First-principles data

## Cl–Kr pair (neutral atoms, isolated), lowest-lying state found, measured from the free-atom dissociation limit
scalar-relativistic Hartree-Fock results
remark: not checked against measurements
interaction potential at an internuclear distance of 0.2 Å: 11289.1 eV
interaction potential at an internuclear distance of 0.25 Å: 6917.5 eV
interaction potential at an internuclear distance of 0.3 Å: 4503.6 eV
interaction potential at an internuclear distance of 0.35 Å: 3103.2 eV
interaction potential at an internuclear distance of 0.4 Å: 2242.7 eV
interaction potential at an internuclear distance of 0.45 Å: 1653.6 eV

## F–Kr pair (neutral atoms, isolated), lowest-lying state found, measured from the free-atom dissociation limit
scalar-relativistic MP2 results
remark: not checked against measurements
interaction potential at an internuclear distance of 1.6 Å: 3.241 eV
interaction potential at an internuclear distance of 1.8 Å: 1.311 eV
interaction potential at an internuclear distance of 2 Å: 0.637 eV
interaction potential at an internuclear distance of 2.2 Å: 0.310 eV
interaction potential at an internuclear distance of 2.4 Å: 0.132 eV

## Ni–Sb pair (neutral atoms, isolated), lowest-lying state found, measured from the free-atom dissociation limit
scalar-relativistic Hartree-Fock results
remark: not checked against measurements
interaction potential at an internuclear distance of 0.3 Å: 8869.0 eV
interaction potential at an internuclear distance of 0.35 Å: 5970.6 eV
interaction potential at an internuclear distance of 0.4 Å: 4175.3 eV
interaction potential at an internuclear distance of 0.45 Å: 3004.6 eV
interaction potential at an internuclear distance of 0.5 Å: 2145.8 eV
interaction potential at an internuclear distance of 0.6 Å: 1145.7 eV

## an isolated pair of neutral Mo and Tc atoms, lowest electronic state found, relative to the separate atoms
scalar-relativistic CCSD(T) results
remark: not checked against measurements; less sure, as one determinant describes the pair poorly
interaction potential at an internuclear distance of 0.8 Å: 521.7 eV
interaction potential at an internuclear distance of 1.6 Å: 1.960 eV
interaction potential at an internuclear distance of 1.8 Å: -2.307 eV

## an isolated pair of neutral N and W atoms, lowest electronic state found, relative to the separate atoms
scalar-relativistic MP2 results
remark: not checked against measurements; lacks spin-orbit coupling, which matters here
interaction potential at an internuclear distance of 0.8 Å: 132.6 eV
interaction potential at an internuclear distance of 0.9 Å: 73.26 eV
interaction potential at an internuclear distance of 1 Å: 39.31 eV
interaction potential at an internuclear distance of 1.1 Å: 19.43 eV
interaction potential at an internuclear distance of 1.2 Å: 7.515 eV
interaction potential at an internuclear distance of 1.3 Å: 0.350 eV

## C–In pair (neutral atoms, isolated), lowest-lying state found, measured from the free-atom dissociation limit
scalar-relativistic Hartree-Fock results
remark: not checked against measurements
interaction potential at an internuclear distance of 1 Å: 51.24 eV
interaction potential at an internuclear distance of 1.1 Å: 33.91 eV
interaction potential at an internuclear distance of 1.2 Å: 22.60 eV
interaction potential at an internuclear distance of 1.3 Å: 14.98 eV
interaction potential at an internuclear distance of 1.4 Å: 9.599 eV
interaction potential at an internuclear distance of 1.5 Å: 5.862 eV

## La–Tl pair (neutral atoms, isolated), lowest-lying state found, measured from the free-atom dissociation limit
scalar-relativistic ωB97M-V results
remark: not checked against measurements; lacks spin-orbit coupling, which matters here
interaction potential at an internuclear distance of 1.2 Å: 156.5 eV
interaction potential at an internuclear distance of 1.3 Å: 105.2 eV
interaction potential at an internuclear distance of 1.4 Å: 71.93 eV
interaction potential at an internuclear distance of 1.5 Å: 49.75 eV
interaction potential at an internuclear distance of 1.6 Å: 34.53 eV
interaction potential at an internuclear distance of 1.8 Å: 16.37 eV

## P–Sc pair (neutral atoms, isolated), lowest-lying state found, measured from the free-atom dissociation limit
scalar-relativistic LDA results
remark: not checked against measurements
interaction potential at an internuclear distance of 1.6 Å: 1.793 eV
interaction potential at an internuclear distance of 1.8 Å: -2.450 eV
interaction potential at an internuclear distance of 2 Å: -4.103 eV

## Br–Sn pair (neutral atoms, isolated), lowest-lying state found, measured from the free-atom dissociation limit
scalar-relativistic ωB97M-V results
remark: not checked against measurements
interaction potential at an internuclear distance of 2.2 Å: -2.665 eV

## Fe–Pd pair (neutral atoms, isolated), lowest-lying state found, measured from the free-atom dissociation limit
scalar-relativistic LDA results
remark: not checked against measurements
interaction potential at an internuclear distance of 0.7 Å: 548.1 eV
interaction potential at an internuclear distance of 0.8 Å: 312.6 eV
interaction potential at an internuclear distance of 0.9 Å: 185.4 eV
interaction potential at an internuclear distance of 1 Å: 112.1 eV
interaction potential at an internuclear distance of 1.1 Å: 68.27 eV
interaction potential at an internuclear distance of 1.2 Å: 41.31 eV

## B–Ne pair (neutral atoms, isolated), lowest-lying state found, measured from the free-atom dissociation limit
scalar-relativistic r2SCAN results
remark: not checked against measurements
interaction potential at an internuclear distance of 1.2 Å: 4.507 eV
interaction potential at an internuclear distance of 1.3 Å: 3.235 eV
interaction potential at an internuclear distance of 1.4 Å: 2.399 eV
interaction potential at an internuclear distance of 1.5 Å: 1.811 eV
interaction potential at an internuclear distance of 1.6 Å: 1.372 eV
interaction potential at an internuclear distance of 1.8 Å: 0.768 eV

## Ca–La pair (neutral atoms, isolated), lowest-lying state found, measured from the free-atom dissociation limit
scalar-relativistic r2SCAN results
remark: not checked against measurements
interaction potential at an internuclear distance of 0.25 Å: 11355.9 eV
interaction potential at an internuclear distance of 0.3 Å: 7291.3 eV
interaction potential at an internuclear distance of 0.35 Å: 4921.0 eV
interaction potential at an internuclear distance of 0.4 Å: 3466.5 eV
interaction potential at an internuclear distance of 0.45 Å: 2528.2 eV
interaction potential at an internuclear distance of 0.5 Å: 1871.6 eV

## an isolated pair of neutral Fe and Rb atoms, lowest electronic state found, relative to the separate atoms
scalar-relativistic PBE0 results
remark: not checked against measurements
interaction potential at an internuclear distance of 0.6 Å: 883.4 eV
interaction potential at an internuclear distance of 0.7 Å: 519.5 eV
interaction potential at an internuclear distance of 0.8 Å: 303.3 eV
interaction potential at an internuclear distance of 0.9 Å: 179.6 eV
interaction potential at an internuclear distance of 1 Å: 111.4 eV
interaction potential at an internuclear distance of 1.1 Å: 70.36 eV

## isolated neutral Hf–Hf diatomic system, lowest-lying state found, measured from the free-atom dissociation limit
scalar-relativistic r2SCAN results
remark: not checked against measurements
interaction potential at an internuclear distance of 0.9 Å: 429.5 eV
interaction potential at an internuclear distance of 1 Å: 254.0 eV

## Co–Y pair (neutral atoms, isolated), lowest-lying state found, measured from the free-atom dissociation limit
scalar-relativistic CCSD(T) results
remark: not checked against measurements; less sure, as one determinant describes the pair poorly
interaction potential at an internuclear distance of 1.3 Å: 18.54 eV
interaction potential at an internuclear distance of 1.4 Å: 9.455 eV
interaction potential at an internuclear distance of 1.5 Å: 4.101 eV
interaction potential at an internuclear distance of 1.6 Å: 0.916 eV

## Nb–Cs pair (neutral atoms, isolated), lowest-lying state found, measured from the free-atom dissociation limit
scalar-relativistic ωB97M-V results
remark: not checked against measurements
interaction potential at an internuclear distance of 2.4 Å: 0.414 eV
interaction potential at an internuclear distance of 2.6 Å: -0.166 eV
interaction potential at an internuclear distance of 2.8 Å: -0.561 eV

## Si–Kr pair (neutral atoms, isolated), lowest-lying state found, measured from the free-atom dissociation limit
scalar-relativistic CCSD(T) results
remark: not checked against measurements
interaction potential at an internuclear distance of 0.2 Å: 9523.0 eV
interaction potential at an internuclear distance of 0.25 Å: 5921.6 eV
interaction potential at an internuclear distance of 0.3 Å: 3850.0 eV
interaction potential at an internuclear distance of 0.35 Å: 2627.6 eV
interaction potential at an internuclear distance of 0.4 Å: 1877.4 eV
interaction potential at an internuclear distance of 0.45 Å: 1392.8 eV

## He–Na pair (neutral atoms, isolated), lowest-lying state found, measured from the free-atom dissociation limit
scalar-relativistic CCSD(T) results
remark: not checked against measurements
interaction potential at an internuclear distance of 1.2 Å: 4.355 eV
interaction potential at an internuclear distance of 1.3 Å: 2.869 eV
interaction potential at an internuclear distance of 1.4 Å: 1.924 eV
interaction potential at an internuclear distance of 1.5 Å: 1.322 eV
interaction potential at an internuclear distance of 1.6 Å: 0.938 eV
interaction potential at an internuclear distance of 1.8 Å: 0.528 eV

## Mg–Ar pair (neutral atoms, isolated), lowest-lying state found, measured from the free-atom dissociation limit
scalar-relativistic MP2 results
remark: not checked against measurements
interaction potential at an internuclear distance of 0.125 Å: 10898.6 eV
interaction potential at an internuclear distance of 0.15 Å: 7987.0 eV
interaction potential at an internuclear distance of 0.2 Å: 4641.5 eV
interaction potential at an internuclear distance of 0.25 Å: 2917.8 eV
interaction potential at an internuclear distance of 0.3 Å: 1966.2 eV
interaction potential at an internuclear distance of 0.35 Å: 1407.8 eV

## H–Br pair (neutral atoms, isolated), lowest-lying state found, measured from the free-atom dissociation limit
scalar-relativistic LDA results
remark: not checked against measurements
interaction potential at an internuclear distance of 0.6 Å: 46.96 eV
interaction potential at an internuclear distance of 0.7 Å: 25.62 eV
interaction potential at an internuclear distance of 0.8 Å: 12.77 eV
interaction potential at an internuclear distance of 0.9 Å: 5.045 eV
interaction potential at an internuclear distance of 1 Å: 0.462 eV
interaction potential at an internuclear distance of 1.1 Å: -2.188 eV

## an isolated pair of neutral C and Mn atoms, lowest electronic state found, relative to the separate atoms
scalar-relativistic PBE0 results
remark: not checked against measurements
interaction potential at an internuclear distance of 0.35 Å: 883.0 eV
interaction potential at an internuclear distance of 0.4 Å: 633.4 eV
interaction potential at an internuclear distance of 0.45 Å: 464.2 eV
interaction potential at an internuclear distance of 0.5 Å: 340.9 eV
interaction potential at an internuclear distance of 0.6 Å: 182.5 eV
interaction potential at an internuclear distance of 0.7 Å: 98.80 eV

## B–Tc pair (neutral atoms, isolated), lowest-lying state found, measured from the free-atom dissociation limit
scalar-relativistic ωB97M-V results
remark: not checked against measurements
interaction potential at an internuclear distance of 0.4 Å: 869.0 eV
interaction potential at an internuclear distance of 0.45 Å: 626.3 eV
interaction potential at an internuclear distance of 0.5 Å: 462.8 eV
interaction potential at an internuclear distance of 0.6 Å: 266.2 eV
interaction potential at an internuclear distance of 0.7 Å: 156.6 eV
interaction potential at an internuclear distance of 0.8 Å: 91.69 eV

## F–Tl pair (neutral atoms, isolated), lowest-lying state found, measured from the free-atom dissociation limit
scalar-relativistic PBE0 results
remark: not checked against measurements; lacks spin-orbit coupling, which matters here
interaction potential at an internuclear distance of 1.5 Å: 2.764 eV
interaction potential at an internuclear distance of 1.6 Å: -0.719 eV
interaction potential at an internuclear distance of 1.8 Å: -4.044 eV

## H–In pair (neutral atoms, isolated), lowest-lying state found, measured from the free-atom dissociation limit
scalar-relativistic LDA results
remark: not checked against measurements
interaction potential at an internuclear distance of 0.6 Å: 64.18 eV
interaction potential at an internuclear distance of 0.7 Å: 38.33 eV
interaction potential at an internuclear distance of 0.8 Å: 23.30 eV
interaction potential at an internuclear distance of 0.9 Å: 13.96 eV
interaction potential at an internuclear distance of 1 Å: 7.906 eV
interaction potential at an internuclear distance of 1.1 Å: 3.910 eV

## Si–Sc pair (neutral atoms, isolated), lowest-lying state found, measured from the free-atom dissociation limit
scalar-relativistic LDA results
remark: not checked against measurements
interaction potential at an internuclear distance of 0.45 Å: 902.4 eV
interaction potential at an internuclear distance of 0.5 Å: 669.7 eV
interaction potential at an internuclear distance of 0.6 Å: 398.4 eV
interaction potential at an internuclear distance of 0.7 Å: 258.4 eV
interaction potential at an internuclear distance of 0.8 Å: 174.7 eV
interaction potential at an internuclear distance of 0.9 Å: 114.5 eV

## Zr–Cs pair (neutral atoms, isolated), lowest-lying state found, measured from the free-atom dissociation limit
scalar-relativistic ωB97M-V results
remark: not checked against measurements
interaction potential at an internuclear distance of 1.4 Å: 64.30 eV
interaction potential at an internuclear distance of 1.5 Å: 44.51 eV
interaction potential at an internuclear distance of 1.6 Å: 30.97 eV
interaction potential at an internuclear distance of 1.8 Å: 14.70 eV
interaction potential at an internuclear distance of 2 Å: 6.713 eV
interaction potential at an internuclear distance of 2.2 Å: 2.856 eV

## Si–Lu pair (neutral atoms, isolated), lowest-lying state found, measured from the free-atom dissociation limit
scalar-relativistic CCSD(T) results
remark: not checked against measurements
interaction potential at an internuclear distance of 0.5 Å: 1420.5 eV
interaction potential at an internuclear distance of 0.6 Å: 774.1 eV
interaction potential at an internuclear distance of 0.7 Å: 453.2 eV
interaction potential at an internuclear distance of 0.8 Å: 283.3 eV
interaction potential at an internuclear distance of 0.9 Å: 183.1 eV
interaction potential at an internuclear distance of 1 Å: 118.4 eV

## an isolated pair of neutral Ne and Ru atoms, lowest electronic state found, relative to the separate atoms
scalar-relativistic LDA results
remark: not checked against measurements
interaction potential at an internuclear distance of 0.2 Å: 8268.0 eV
interaction potential at an internuclear distance of 0.25 Å: 5110.0 eV
interaction potential at an internuclear distance of 0.3 Å: 3323.2 eV
interaction potential at an internuclear distance of 0.35 Å: 2271.7 eV
interaction potential at an internuclear distance of 0.4 Å: 1620.7 eV
interaction potential at an internuclear distance of 0.45 Å: 1187.6 eV

## V–Ga pair (neutral atoms, isolated), lowest-lying state found, measured from the free-atom dissociation limit
scalar-relativistic Hartree-Fock results
remark: not checked against measurements
interaction potential at an internuclear distance of 2 Å: 2.101 eV
interaction potential at an internuclear distance of 2.2 Å: 0.938 eV

## Co–In pair (neutral atoms, isolated), lowest-lying state found, measured from the free-atom dissociation limit
scalar-relativistic PBE0 results
remark: not checked against measurements
interaction potential at an internuclear distance of 0.3 Å: 8346.9 eV
interaction potential at an internuclear distance of 0.35 Å: 5622.7 eV
interaction potential at an internuclear distance of 0.4 Å: 3914.1 eV
interaction potential at an internuclear distance of 0.45 Å: 2823.6 eV
interaction potential at an internuclear distance of 0.5 Å: 2051.0 eV
interaction potential at an internuclear distance of 0.6 Å: 1079.8 eV

## an isolated pair of neutral Ni and Te atoms, lowest electronic state found, relative to the separate atoms
scalar-relativistic PBE0 results
remark: not checked against measurements
interaction potential at an internuclear distance of 0.7 Å: 670.5 eV
interaction potential at an internuclear distance of 0.8 Å: 410.8 eV
interaction potential at an internuclear distance of 0.9 Å: 255.8 eV
interaction potential at an internuclear distance of 1 Å: 156.7 eV
interaction potential at an internuclear distance of 1.1 Å: 96.29 eV
interaction potential at an internuclear distance of 1.2 Å: 60.34 eV

## In–Pb pair (neutral atoms, isolated), lowest-lying state found, measured from the free-atom dissociation limit
scalar-relativistic PBE0 results
remark: not checked against measurements; lacks spin-orbit coupling, which matters here
interaction potential at an internuclear distance of 2 Å: 3.880 eV
interaction potential at an internuclear distance of 2.2 Å: 0.719 eV
interaction potential at an internuclear distance of 2.4 Å: -0.958 eV
interaction potential at an internuclear distance of 2.6 Å: -1.687 eV